First-principles data

Q: What does optB88-vdW//rev-vdW-DF2 give for the reaction CH3CH* + O* → CH2CH* + OH* on Mo(321) (remark: the same calculation in rev-vdW-DF2 missed its lab check)?
A: The Ea relative to separately adsorbed reactants is 1.06 eV.

Task: estimate the RPBE//rev-vdW-DF2 result for the reaction Ru(CH3)Cp(CO)2* + H* → Ru(CH3)(CO)2* + CpH* on Ru(0001) (remark: only an estimate, as no saddle converged).
Answer: Ea relative to separately adsorbed reactants 1.00 eV